Calculated properties

r²SCAN run on ordered Mg0.25Zn0.75Se (No. 121) finished: density = 4.72 g/cm³, energy above competing phases = 11 meV/atom, cohesive energy = 3.02 eV/atom
r²SCAN+U run on Mn5Ni3Li4O16 (No. 10) finished: density = 4.51 g/cm³, energy above competing phases = 15 meV/atom, states at Fermi level = 0.03 per eV per atom
optB86b-vdW run on Sn3S2Br2 (No. 12) finished: density = 4.84 g/cm³, energy above competing phases = 32 meV/atom
r²SCAN run on AlMg2AgTe4 (No. 121) finished: density = 4.46 g/cm³, energy above competing phases = 5 meV/atom, cohesive energy = 3.11 eV/atom